- hexagonal Pt2Te [No. 194], (0001) surface plane, 4.3 Å film: rVV10 surface formation energy 2.0 J/m²